Q: What does HSE06 (partly with r2SCAN force constants) + T-matrix and Boltzmann transport give for S on O's site in rutile SnO2 [P42/mnm] (neutral, 1e20 defects/cm³) (remark: the same calculation in r2SCAN missed its lab check)?
A: The average inverse relaxation time for phonon-defect scattering at 1.5 THz (force-constant change ΔK only) is 0.73 ns⁻¹, the average inverse relaxation time for phonon-defect scattering at 2 THz (force-constant change ΔK only) is 3.0 ns⁻¹, the average inverse relaxation time for phonon-defect scattering at 3 THz (force-constant change ΔK only) is 53 ns⁻¹, the average inverse relaxation time for phonon-defect scattering at 4 THz (force-constant change ΔK only) is 56 ns⁻¹, the average inverse relaxation time for phonon-defect scattering at 6 THz (force-constant change ΔK only) is 62 ns⁻¹ and the average inverse relaxation time for phonon-defect scattering at 8 THz (force-constant change ΔK only) is 80 ns⁻¹.

Q: What does LAK on r2SCAN geometries give for a Ga atom (bonded to 4 O; 3.56 Å from the defect) at an O vacancy with one H 2.4 Å away (charge -1; as H on metal; the missing O was bonded to 1 Ga and 2 Zn; the metals nearest to the vacant site are Zn at 1.5 Å, Ga at 1.6 Å, Zn at 1.6 Å, Zn at 3.5 Å and Ga at 3.6 Å) in amorphous InGaZnO4 of low density (5.24 g/cm³) (remark: such values missed their lab check; a learned potential made the glass; metals trap two of the electrons, and in HSE06 such forms are almost never as stable as charge +1)?
A: The C_Q(⁷¹Ga) is 20.0 MHz.

Task: estimate the DD-PBE0 on HSE06 geometries result for a substitutional platinum dopant adjacent to interstitial lithium in diamond cubic Si (charge -1, spin 1, about Cs symmetry, nucleus: Si with 4 Si at 2.35 to 2.36 Å, 3.82 Å from the atom with the most spin, mean of 2 alike) (remark: the ground state is unsure; sensitive to the k-mesh; rough, as it's sensitive to the k-mesh; the isotropic part lacks core polarization).
Answer: Si-29 contact hyperfine constant -14.1 MHz and A_dip(²⁹Si) (A∥ = A_iso + 2A_dip) -1.50 MHz

Q: What does r2SCAN+rVV10 give for the Mo monomer on Al(111) with a quarter of the first-layer atoms replaced by Pb (remark: this method missed its lab check on metal adatoms; the adatom is metastable, as it's lower once it enters or rearranges the surface; functionals disagree on its spin; the added element's arrangement is assumed)?
A: The adatom adsorption energy E_ads (gas-phase atom as zero, negative if bound) is -3.464 eV.

Q: What does collision-limit rate theory on PW6B95-D3(BJ)//ωB97X-D3(BJ) give for the gas-phase oxidative addition CoCp(CO) + GeH4 → CoH(GeH3)Cp(CO) (remark: the same calculation in ωB97M-V missed its lab check on rates; no saddle was found, and the real rate may be far lower; needs a change of spin, so may be far slower; may be far slower at low pressure)?
A: The singlet-channel upper bound on log₁₀[k_∞(100 °C)/(cm³ molecule⁻¹ s⁻¹)] is -9.5, the singlet-channel upper bound on log₁₀[k_∞(200 °C)/(cm³ molecule⁻¹ s⁻¹)] is -9.5, the singlet-channel upper bound on log₁₀[k_∞(300 °C)/(cm³ molecule⁻¹ s⁻¹)] is -9.7 and the singlet-channel upper bound on log₁₀[k_∞(400 °C)/(cm³ molecule⁻¹ s⁻¹)] is -10.1.

Task: estimate the PBEsol on HSE06 geometries result for zirconium on the aluminum site adjacent to interstitial hydrogen in corundum (Al2O3) (charge -1, spin 1/2, about C1 symmetry, nucleus: Al with 6 O at 1.83 to 1.98 Å, 3.66 Å from the atom with the most spin) (remark: the isotropic part lacks core polarization).
Answer: isotropic hyperfine parameter a for ²⁷Al 13.5 MHz and ²⁷Al dipolar hyperfine coupling b (A_∥ = a_iso + 2b) 0.64 MHz

Task: estimate the r2SCAN+rVV10 on rev-vdW-DF2 geometries result for an ordered monolayer of the carboxylic acid C3H6O2 (R-COOH → RCOO* + ½ H2, R = ethyl) on unmodified gold (111) (Γ = 3.92 molecules nm⁻², 2/cell) (remark: this kind of calculation missed its lab check; such changes were mostly too negative; without the herringbone reconstruction).
Answer: work function difference (coated minus uncoated) -0.76 eV

Task: estimate the DFT-HSE06 result for interstitial H near the Al2O3/Ge(001) interface (3.9 Å into the Ge from interface 1, the upper (001) face of Ge against Al2O3, bonded to 2 Ge at charge +1, bonded to 1 Ge at charge -1) (remark: one site in one model; shallow levels aren't counted).
Answer: equilibrium trap charge state with E_F at E_v of Ge 1 e and charge state of lowest formation energy at the Ge conduction band minimum -1 e

Q: What does r2SCAN+rVV10 give for magnesium and molybdenum co-doped ZrO2, monoclinic P21/c polymorph, 6.25% and 6.25% of cation sites respectively (fully relaxed, single Zr28Mg2Mo2O64 SQS)?
A: The average Bader charge of Mg is 1.77 e, the average Bader charge of Zr is 2.68 e, the average Bader charge of Mo is 2.85 e and the average Bader charge of O is -1.32 e.

Task: estimate the ωB97X-D3(BJ) result for the product complex of the gas-phase protolysis Cu(dmap)2 + HI → Cu(dmap)I + Hdmap (doublet; Hdmap: 1-dimethylamino-2-propanol, dmap: 1-dimethylamino-2-propoxide).
Answer: H-O bond distance (bond that forms during the reaction) 0.97 Å and bond order (Mayer) of the H–O bond formed on going from reactants to products 0.92

Task: estimate the PBEsol on HSE06 geometries result for scandium on the aluminum site adjacent to a nitrogen vacancy defect in wurtzite AlN [P63mc] (charge -2, spin 1/2, about C1 symmetry, nucleus: Al with 4 N at 1.86 to 1.90 Å, 5.27 Å from the atom with the most spin).
Answer: ²⁷Al C_Q -2.59 MHz and Voronoi atomic spin population ρ 0.011 electrons

Task: estimate the DFT-HSE06 result for iron on the gallium site adjacent to magnesium on the gallium site in wurtzite GaN [P63mc] (charge -1, spin 5/2, about Cs symmetry, nucleus: Ga with 4 N at 1.91 to 1.96 Å, 3.21 Å from the atom with the most spin, mean of 2 alike) (remark: the isotropic part lacks core polarization).
Answer: ⁶⁹Ga isotropic hyperfine coupling 6.54 MHz and ⁶⁹Ga anisotropic hyperfine parameter b (A∥ = a + 2b) 0.86 MHz